Computed values

Compound; System; Method; Remark; Isotropic hyperfine constant A_iso of ¹H [MHz]; Weakest principal hyperfine coupling to the hydrogen-1 nucleus [MHz]; ¹H HFCC (intermediate-magnitude principal component) [MHz]; ¹H HFCC (largest-magnitude principal component) [MHz]
amorphous In-Ga-Zn oxide (In:Ga:Zn = 4:1:1); "H atom (neighbours Ga at 1.79 Å (which has 4 O), In at 1.84 Å (5 O); nearest O at 2.47 and 2.49 Å) at an O vacancy with one H 4.2 Å away (charge 0; as H on metal; the missing O was bonded to 1 In and 2 Ga; the metals nearest to the vacant site are In at 1.9 Å, Zn at 2.0 Å, In at 2.4 Å, In at 2.5 Å and Ga at 3.4 Å)"; LAK on r2SCAN geometries; "not checked against measurements; a learned potential made the glass; the structure isn't a minimum in HSE06; this form is never the stable one in HSE06"; 7.1; 6.3; 6.6; 8.4
Ga-Zn-O in the amorphous phase (Ga:Zn at. ratio 2:1); "H atom (neighbours Ga at 1.62 Å (which has 3 O), Ga at 1.75 Å (4 O); nearest O at 2.53 and 2.58 Å) at an O vacancy with one H 3.6 Å away (charge 0; as H on metal; the missing O was bonded to 2 Ga and 1 Zn; the metals nearest to the vacant site are Ga at 1.6 Å, Ga at 1.8 Å, Zn at 2.1 Å, Ga at 3.2 Å and Ga at 3.3 Å)"; HSE06 on r2SCAN geometries; "not checked against measurements; a learned potential made the glass; this form is never the stable one in HSE06"; 1.1; 0.1; 0.5; 2.6